Simulation summary

Crystal	Space group	Case	Theory	Remark	Result
hydrogen at the coincidence-site-lattice interface between copper (111) and tantalum-terminated rock-salt TaN(111)	-	one impurity atom per 0.72 nm², near-coincidence match of 13:9 surface cells, in-plane rotation 13.9°, misfit accommodated by straining TaN -2.3% and -2.3%	r2SCAN	this method missed its lab check; an idealized interface, with no sites tried inside the TaN; the partner has distorted; the conductor would break within itself first	Rice-Wang change in the work of separation per solute atom (negative if embrittling) (solute on the Cu fracture surface) -0.15 eV; change in the work of separation per area (solute on the Cu fracture surface) -0.03 J/m²
the reaction MoCl5(g) + 5/2 CH3OH(g) → Mo(s) + 5/2 HCHO(g) + 5 HCl(g)	-	-	RPBE//rev-vdW-DF2	this method missed its lab check, putting depositions too far uphill	electronic reaction energy 3.19 eV; reaction free energy with each gas at 1 bar (200 °C) 0.04 eV; reaction free energy with each gas at 1 bar (300 °C) -0.48 eV; reaction free energy with each gas at 1 bar (400 °C) -0.99 eV
the Σ13 (111) twist grain boundary in fcc Ir	-	-	r2SCAN	not checked against measurements	work of separation to the crystal's plain, relaxed faces 4.14 J/m²; work of cleaving the perfect crystal on the boundary's planes 5.06 J/m²
gas-phase reaction Ir(acac)3 + HF → IrF(acac)2 + Hacac	-	acac: acetylacetonato	transition-state theory on PBE0-D3(BJ)	not checked against measurements; the saddle lies below the separated products; the barrier from the reactants' complex may be much higher	log10 of the rate per molecule in s⁻¹ under 100 Pa of the co-reactant (200 °C) -9.2; log10 of the rate per molecule in s⁻¹ under 100 Pa of the co-reactant (300 °C) -7.0; log10 of the rate per molecule in s⁻¹ under 100 Pa of the co-reactant (400 °C) -5.4
low-density amorphous InGaZnO$_4$ (5.53 g/cm³)	-	O atom (bonded to 1 Ga and 3 Zn; 3.73 Å from the defect) at an O vacancy (charge 0; the missing O was bonded to 2 In and 1 Ga; nearest metals Ga at 1.2 Å, In at 1.8 Å, In at 2.6 Å, Ga at 3.3 Å and Zn at 3.6 Å)	r2SCAN	such values missed their lab check; a learned potential made the glass	quadrupole coupling C_Q of ¹⁷O 2.54 MHz; field-gradient asymmetry η 0.26
P interstitial in a-TiN	-	relaxed from the largest voids, site-averaged	r2SCAN	not checked against measurements; a learned potential made the glass	solution energy (against bulk P) -0.54 eV
the second transition state in the aqueous cleavage of the Si-N bond of Si(NHSiH3)2F-NHSiH3 (a cluster model of silicon nitride) by water (helped by NH4⁺)	-	3 further explicit waters, etchant at 1 mol/L, associative path; at this point: H transfer	B3LYP-D4/C-PCM	-	Si-N distance (bond to the leaving group) 1.821 Å; magnitude of the imaginary frequency 908 cm-1
the reaction Al(CH3CH(CH2)CH3)* → Al* + CH3CH(CH2)CH3* on Al-terminated θ-CuAl2(001)	-	-	r2SCAN+rVV10//rev-vdW-DF2	the same calculation in rev-vdW-DF2 missed its lab check; the saddle has no imaginary mode on a rigid slab	activation barrier from the adsorbed reactant 0.47 eV
MoBr$_3$ on Si-terminated tetragonal MoSi$_2$(112)	-	-	rev-vdW-DF2	-	zero-point energy change on adsorption 0.03 eV; net Bader charge on the adsorbate -1.15 e; work function change on adsorption (one adsorbate per 1.24 nm²) 0.59 eV; highest harmonic wavenumber of the adsorbate 252 cm-1
gaseous SnF2Br2	-	name: dibromodifluorotin	ωB97M-V//ωB97X-D3(BJ)	-	Br 4p share of the extra electron's orbital in the relaxed anion 45 %; Sn 5s share of the extra electron's orbital in the relaxed anion 35 %; Sn 5p share of the extra electron's orbital in the relaxed anion 10 %; F 2p share of the extra electron's orbital in the relaxed anion 7 %; root-mean-square radius of the extra electron's orbital in the relaxed anion 2.4 Å
amorphous In-Zn-O with In:Zn = 1:5	-	O atom (bonded to 1 In and 3 Zn; 3.78 Å from the defect) at an O vacancy holding one H (charge +1; as H on metal; the missing O was bonded to 4 Zn; nearest metals Zn at 2.0 Å, Zn at 2.1 Å, Zn at 2.2 Å, Zn at 2.6 Å and Zn at 3.6 Å)	LAK on r2SCAN geometries	such values missed their lab check; a learned potential made the glass; includes a lasting rearrangement of the glass	quadrupole coupling C_Q of ¹⁷O -2.13 MHz
rhodium metal	Fm$\bar{3}$m	pulled along [100] under a steady isostatic pressure of 4 GPa, otherwise free to deform, stress and strain zeroed after pressurization	r2SCAN	run without spin, though a magnetic state lies lower at the highest stress; past the first instability in r2SCAN	distance between the Rh-Rh neighbours that the load stretches most (at 27.5% tensile strain) 2.996 Å; distance between the Rh-Rh neighbours that the load stretches most (at 30% tensile strain) 3.030 Å; distance between the Rh-Rh neighbours that the load stretches most (at 32.5% tensile strain) 3.066 Å; distance between the Rh-Rh neighbours that the load stretches most (at 35% tensile strain) 3.101 Å; distance between the Rh-Rh neighbours that the load stretches most (at 37.5% tensile strain) 3.137 Å
bimolecular gas-phase insertion step SiF$_2$ + SiH$_2$Cl$_2$ → SiH$_2$ClSiClF$_2$	-	-	PW6B95-D3(BJ)//ωB97X-D3(BJ)	-	reaction enthalpy at 298 K -126.8 kJ/mol
gas-phase ion-pair formation e⁻ + 4-FC6H4NH2 → C6H4F⁺ (SMILES Fc1cc[c]cc1) + NH2⁻ + e⁻	-	parent molecule: 4-fluoroaniline	B2GP-PLYP-D3(BJ)//ωB97X-D3(BJ)	not checked against measurements	thermochemical threshold energy at 0 K 12.28 eV
tungsten disilicide	I4/mmm	C11b, compression ∥ [110], all other σ$_{ij}$ = 0	r2SCAN	-	Young's modulus (at small strain) 484 GPa
production of OAc⁻ plus GeCl$_3$ by dissociative attachment of a free electron to vapor-phase GeCl$_3$(OAc)	-	-	r2SCAN-D4//ωB97X-D3(BJ)	not checked against measurements	thermochemical threshold energy at 0 K 0.45 eV
(110)-oriented germanium in which every top surface atom carries one H atom	-	etch step (*Ge)(*GeH)2GeH + NH3(g) → (*Ge)(*GeH)GeH(NH2) + *GeH2 (NH3 breaking the Ge-Ge chain bond), lateral cell size: 1.36 nm²	transition-state theory on r2SCAN+rVV10	this method missed its lab check on barriers	log10 of the rate of crossing the barrier in s⁻¹ (from the gas at 1 Torr, per free site, 25 °C) -25.6; log10 of the rate of crossing the barrier in s⁻¹ (from the gas at 1 Torr, per free site, 250 °C) -13.6; log10 of the rate of crossing the barrier in s⁻¹ (from the gas at 1 Torr, per free site, 600 °C) -7.1; log10 of the rate constant of crossing the barrier in s⁻¹ (from the adsorbed state, 25 °C) -19.2
single Cl-for-O substitution in an amorphous oxide with cation composition In:Ga:Zn = 5:1:6	-	average over sites	r2SCAN	a learned potential made the glass; not checked against measurements	reaction energy of filling the O vacancy (negative if favourable) (from ½Cl2, charge 0 when empty and +1 when filled, Fermi level at the conduction band minimum) -2.19 eV; reaction energy of filling the O vacancy (negative if favourable) (from ½Cl2, charge +2 when empty and +1 when filled, Fermi level at the conduction band minimum) -1.55 eV
gaseous pyrrolidine	-	-	CCSD(T)//ωB97X-D3(BJ)	-	vertical ionization energy 9.00 eV; adiabatic ionization energy 7.98 eV
hydroxylated (101) face of α-cristobalite SiO$_2$ with 4.9 OH nm⁻² present as single silanols	-	band of the Si-O stretch of OH bonded to Si (mixed with the motion of the slab's own bonds; one mode per cell) at the reacting site after the step O-HfCl3* + N2H4 → O-HfCl2(NHNH2)* + HCl (earlier: HfCl4 binds at O-H and loses Cl as HCl), slab model with a cell area of 1.6 nm²	PBEsol	not checked against measurements; the product may have lower forms	infrared intensity (per cell, field normal to the surface) 46 km/mol
gaseous GeF(NH2)3	-	name: triaminofluorogermane	PBE0-D3(BJ)//ωB97X-D3(BJ)	not checked against measurements	vertical ionization energy 9.83 eV; adiabatic ionization energy 8.91 eV
amorphous multicomponent oxide with In, Ga and Zn cations in a mole ratio of 3:2:1	-	O atom (bonded to 3 Ga; 1.96 Å from the defect) at interstitial H (charge +1; as a hydroxyl; nearest metals Ga at 2.4 Å, Ga at 2.7 Å, In at 2.8 Å, Ga at 3.1 Å and Ga at 3.4 Å)	r2SCAN	such values missed their lab check; a learned potential made the glass	quadrupole coupling C_Q of ¹⁷O 3.21 MHz; field-gradient asymmetry η 0.31
monoclinic hafnia	P2$_1$/c	$\mathrm{N_{O}}$, charge 0, spin 1/2, on the O site with 3 Hf at a mean 2.08 Å, about C1 symmetry, nucleus: Hf with 6 O at 2.04 to 2.23 Å and 1 N at 2.10 Å, 2.1 Å from the atom with the most spin	PBEsol on HSE06 geometries	this charge is never the stable one; the isotropic part lacks core polarization	isotropic ¹⁷⁷Hf hyperfine coupling a -20.7 MHz; axial ¹⁷⁷Hf hyperfine coupling b (A∥ = a + 2b) 0.67 MHz
the gas-phase dissociative ionization e⁻ + HSO2 → S(O)H + O⁺ + 2 e⁻	-	-	r2SCAN-D4//ωB97X-D3(BJ)	not checked against measurements	thermochemical threshold energy at 0 K 17.71 eV
fcc copper	-	$\mathrm{Sb_{Cu}}$	RPBE	the same calculation in PBEsol missed its lab check	isotropic principal value of the elastic dipole (positive if it expands the crystal) 9.5 eV
isolated system of one neutral hafnium atom and one neutral rhenium atom	-	Hf → Re (at rest), vs. E$_{lab}$, classical scattering on the repulsive part of V(r), lowest state found	scalar-relativistic r2SCAN	not checked against measurements	nuclear stopping cross section (at 196 eV) 481 eV Å²; nuclear stopping cross section (at 588 eV) 1000 eV Å²; nuclear stopping cross section (at 1959 eV) 2050 eV Å²; nuclear stopping cross section (at 5876 eV) 3680 eV Å²
wurtzite AlN with Ca on 4.17% of the cation sites and Si on 4.17% of the cation sites	-	stress-free, one quasi-random Al44Ca2Si2N48 cell	LDA	-	static permittivity perpendicular to c (at fixed strain) 8.32; static permittivity along c (at fixed strain) 9.86
the reaction CoCp(CO)* → Co(Cp)* + CO* on Si-terminated CoSi2(111)	-	-	RPBE//rev-vdW-DF2	this method puts whole depositions too far uphill	reaction energy (each species adsorbed separately) -1.17 eV
nitrogen incorporated in place of oxygen in an amorphous In-Zn-O network (In-to-Zn ratio of 2 to 1)	-	average over sites	HSE06	a learned potential made the glass; not checked against measurements, and a related check on crystals missed	transition level above valence band (+1/-1) 1.66 eV
3C-gallium phosphide	-	$\mathrm{Ni_{Ga}}$	r2SCAN with HSE06 band edges	this method missed its lab check on levels	zero phonon line (electron capture at charge 0) 1.60 eV; relaxation energy (electron capture at charge 0) 0.22 eV; mean phonon energy (electron capture at charge 0) 28 meV; lower bound on the Huang Rhys factor (electron capture at charge 0) 7.7; classical barrier to nonradiative capture (electron capture at charge 0) 2.20 eV; emission width at 300 K (electron capture at charge 0) 0.26 eV
MoO2Cl2 adsorbed on fluorinated anatase TiO2(101), with 5.2 terminal F and 5.2 bridging F per nm²	-	coverage 0.86 per nm², intact	r2SCAN+rVV10	at best metastable, as a reacted form is lower in r2SCAN+rVV10	net Bader charge on the adsorbate 0.03 e; vacuum level shift on adsorption 0.01 eV
cubic (B1) Al$_{0.67}$Sc$_{0.33}$N with 4.17% cation-site Mg and 4.17% anion-site O substitution	-	no applied stress, one SQS realization with cell contents Al$_{30}$Sc$_{16}$Mg$_2$N$_{46}$O$_2$	r2SCAN	the same calculation in r2SCAN+rVV10 missed its lab check	energy relative to the wurtzite phase 136.9 meV per formula unit